First-principles data

DD-PBE0 on HSE06 geometries gives the silicon–yttrium complex (Si_Zr–Y_Zr) in monoclinic ZrO₂ in P2₁/c (charge 0, spin 1/2, about C1 symmetry, nucleus: Zr with 7 O at 2.05 to 2.22 Å, 2.19 Å from the atom with the most spin) (remark: a lower, rearranged state exists; the isotropic part lacks core polarization) a b(⁹¹Zr) (axial hf coupling, A∥ = a + 2b) of -0.89 MHz.